Computed values

Task: estimate the BEEF-vdW result for ZnCaSrAs₂ in Cmc2₁, #36.
Answer: E_f -1.0 eV per atom